Crystal, Case, Method, Remark, ΔE‡_elec(gas) contribution to ΔG‡ (25 °C) [kJ/mol], "ΔΔG‡_solv (continuum model, 25 °C) [kJ/mol]", ΔZPE‡ at 25 °C [kJ/mol], Thermal enthalpy term in the activation free energy at 25 °C [kJ/mol], "Entropic component of the activation free energy (−TΔS, 25 °C) [kJ/mol]"
the aqueous oxidation of the Ga-P bond of Ga(OH)2(H2O)-PH2 (a cluster model of GaP) by Br2, "3 further explicit waters, etchant at 1 mol/L, multistep oxidation", ωB97M-V/SMD//B3LYP-D4, "this method missed its lab check; rough, as its top isn't a saddle; the metal has fewer neighbors than in many solids, so may react far more easily than its film; the metal may hold too few waters; ωB97M-V's barriers on metals are below measured ones", -153.1, 93.5, 10.4, -3.8, 63.1
the aqueous cleavage of the B-O bond of BF2-OSi(OH)3 (a cluster model of borosilicate glass) by F⁻, "3 further explicit waters, etchant at 1 mol/L, associative path", ωB97M-V/SMD//B3LYP-D4, this method missed its lab check; a lower path may exist, 151.7, 4.7, -13.9, 5.0, -13.6